Simulation summary

We ran r2SCAN on orthorhombic ordered Ni2Ge0.5Si0.5 [Pnma] and found that its nickel 3d density of states at the Fermi energy per eV per nickel atom is 0.21, its germanium 4s density of states at the Fermi energy per eV per germanium atom is 0.037, its germanium 4p density of states at the Fermi energy per eV per germanium atom is 0.16 and its silicon 3p density of states at the Fermi energy per eV per silicon atom is 0.16.